Calculations on K4AuI2Cl in P2/m with DFT-PBEsol yield a bulk modulus K of 13 GPa. Calculations on Al4TeSeS2 in R3m with GW (G₀W₀@r²SCAN) yield a calculated smallest valence-to-conduction band gap at the same k-point of 2.561 eV. With vdW-DF2, we obtain for K2MgPbTe4 in I-42m (remark: without LO-TO splitting) a highest optical phonon frequency at Γ of 213 cm⁻¹. Calculations on Sn2Si3Ge3 in Pm (+2% uniaxial strain along [001]) with DFT-r2SCAN yield an atomic volume of 24.7 Å³/atom. Calculations on SnGe6Si in I-4, no. 82 (under biaxial strain of +1% in the (001) plane) with GFN1-xTB (tight binding) yield an elastic strain energy of 1.520 meV atom⁻¹ and a half-trace of the in-plane stress tensor (compression negative) of 0.982 GPa. With vdW-DF3-opt1, we obtain for Sc2GeTe in R-3m, no. 166 an atomic volume of 22.6 Å³/atom. With MS1, we obtain for BaLaV2O5 in P4/mmm, no. 123 a magnetic moment of 0.48 μB/atom. With PET-OMat-S (machine-learned potential), we obtain for tetragonal Ag2CdI4 in I-42m, no. 121 (under biaxial strain of -2.4% in the (100) plane) an atomic volume of 39.8 Å³/atom. With GAM, we obtain for SrIrAs in P63/mmc a frequency of the lowest Γ-point optical mode (negative values denote imaginary frequencies) of 43.40 cm⁻¹. Calculations on CaIn2Ge2 in P-3m1, no. 164 with DFT-PBEsol yield a bulk modulus K of 50 GPa. With SCAN, we obtain for Ta2Ru2CN3 in Pmm2, no. 25 (remark: doubtful: it includes the strain energy of another functional's geometry) a formation energy per atom of -0.28 eV/atom. With DFT (LDA), we obtain for InBiO2 in R-3m, no. 166 an atomic volume of 16.5 Å³/atom. With r²SCAN+D3(BJ), we obtain for CdAl2O4 in Pnma (remark: without LO-TO splitting) a highest optical phonon frequency at Γ of 778 cm⁻¹. Calculations on TiWInC in P-6m2, no. 187 with vdW-DF3-opt2 yield an atomic volume of 14.5 Å³/atom. Calculations on In3AlN3P in P3m1, no. 156 with DFT-HSE06 yield an atomic volume of 16.5 Å³/atom. With DFT-r2SCAN, we obtain for Pb2MgSnTe4 in R3m, no. 160 (remark: without LO-TO splitting) a highest optical phonon frequency at Γ of 197 cm⁻¹. Calculations on BeCu2Cl4 in I-42m, no. 121 (external pressure of 16 GPa) with HSE12s yield a calculated energy band gap of 5.00 eV. Calculations on La2Cu2I in P-6m2, no. 187 with DFT-PBEsol yield an atomic volume of 26.1 Å³/atom. With DFT-PBEsol, we obtain for LaPtSbO6 in P312, no. 149 (under biaxial strain of +1.6% in the (0001) plane) a frequency of the lowest Γ-point optical mode (negative values denote imaginary frequencies) of 113.5 cm⁻¹, an average electronic part of the relative permittivity of 5.091, a direction-averaged n(0) of 2.256 and a birefringence Δn (ne − no) of -0.280. Calculations on SrCu2O2 in I41/amd, no. 141 with DFT-HSE06 yield a lattice constant a of 5.498 Å, a c-axis lattice parameter of 9.791 Å, a ρ_calc of 5.536 g/cm³ and a mean nearest-neighbor separation of 1.962 Å. In the lab, it shows a = 5.48 Å (single crystal, X-ray diffraction) and a density of 5.54 g/cm³ (single crystal, X-ray density, X-ray diffraction). With DFT (LDA), we obtain for Cs2AuAs in Cmcm, no. 63 (remark: doubtful: it includes the strain energy of another functional's geometry) a formation energy per atom of -0.51 eV/atom. With rVV10, we obtain for OsO4 in I-42m, no. 121 (external pressure of 6 GPa) a frequency of the lowest Γ-point optical mode (negative values denote imaginary frequencies) of 169.1 cm⁻¹. With DFT-PBEsol, we obtain for Cu3AuSn2 in P-3m1, no. 164 a DOS within ~0.2 eV of EF of 0.349 states/eV per atom, a ħω_p (directional average) of 6.786 eV, an ab-plane unscreened plasma frequency of 6.862 eV, an intraband plasma frequency ωp (E ∥ c) of 6.632 eV, a ρ × λ (directional average) of 10.19 10⁻¹⁶ Ω m² and a ρ0λ within the basal plane of 10.00 10⁻¹⁶ Ω m². Calculations on PdRh2Ga3 in P4/mmm with PET-OMat-S (machine-learned potential) yield a bulk modulus K of 157 GPa.